DFT results

The band of the O-H stretch of hydrogen-bonded OH bonded to Si (one mode per cell) at the reacting site before the step O-H* + O-Hf(OMe)3* → (O)2Hf(OMe)2* + MeOH (earlier: Hf(OMe)4 monomer binds at O-H and loses OMe as MeOH) on amorphous SiO2 with 4.1 OH per nm² (1.5 nm² cell) was studied in r2SCAN+rVV10 (remark: such values missed their lab check in r2SCAN+rVV10; one small patch, and a learned potential made the glass), where its harmonic frequency equals 3291 cm-1 and its harmonic vibrational frequency upon H-to-D isotopic substitution equals 2400 cm-1.